Formula	Symmetry	Case	Method	Density of states N(E) averaged over approximately E$_{F}$ ± 0.4 eV [states/eV per atom]
HfPd$_{2}$In	#123	Pb$_\text{In}$, under +1.6% of biaxial strain in the (001) plane (on the ordered crystal's own axes), 1 in 8	DFT (PBEsol)	0.514